First-principles data

We ran r²SCAN+D3(BJ) on trigonal HfPtSe<sub>3</sub>Te (space group P3m1, #156) ((0001) in-plane biaxial strain of +0.75%) (remark: without LO-TO splitting) and found that its highest optical phonon frequency at Γ is 216 cm⁻¹.